ZrTiCr2Fe2 (#38), -3% equibiaxial strain in (010) by PET-OMat-S (machine-learned potential) => energy relative to the unstrained cell 19.39 meV/atom, mean in-plane stress, positive in tension -8.168 GPa